First-principles data

Within PBEsol, MnCoB<sub>2</sub> (space group Pmn2<sub>1</sub>) is found to have an a-axis lattice constant of 3.010 Å, a unit-cell edge length b of 5.220 Å, a c-axis lattice parameter of 3.974 Å, a calculated density of 7.204 g/cm³, a mean NN distance of 1.959 Å and a shortest nearest-neighbor distance of 1.821 Å.

Within LDA, SiGe (space group P3m1) is found to have an a-axis lattice constant of 3.882 Å and a c-axis lattice parameter of 19.23 Å.